Computed values

hydroxylated monoclinic HfO2(-111), with 2.3 terminal OH and 2.3 bridging OH per nm², C atom (in C10H24N3W; bonded to N and 3 C; C-N 1.50 Å, C-C 1.53 to 1.54 Å) of the adsorbed product of the step O-H* + W(NtBu)2(NMe2)2 → O-W(NtBu)2(NMe2)* + HNMe2, coverage 0.76 per nm² | PBEsol ΔSCF on r²SCAN+rVV10 geometries (remark: its lab check passed, but had no case like this; the product may have lower forms) | C 1s core ionization energy (relative to the vacuum level of the surface with no adsorbate, calibrated using one experimental peak) 290.66 eV
amorphous SiO₂ bearing 4.1 OH groups per square nanometer, C atom (in C12H28HfO4; bonded to H, O and 2 C; C-O 1.48 Å, C-C 1.51 Å) of reacted Hf(OiPr)4 (split into C9H21HfO3 (on O) and C3H7O (on Si)), adsorbate coverage of 0.34 per nm² | r²SCAN on r²SCAN+rVV10 geometries (remark: one small patch, and a learned potential made the glass; the surface is metastable, as it has a lower form; other products may be lower) | ground-state Bader charge of C 0.41 e | final-state Bader charge of C, including the core-hole charge -0.60 e | Bader electron gain ΔN of the adsorbate in response to core ionization (overestimates the transferred charge) 0.11